compound, space group, method, remark, Sr4PBr5–Ba4PBr5 mixing energy (C2/m endmembers as reference) [meV/atom]
Ba3SrPBr5, Imm2, optB88-vdW, doubtful: it includes the strain energy of another functional's geometry, -16.27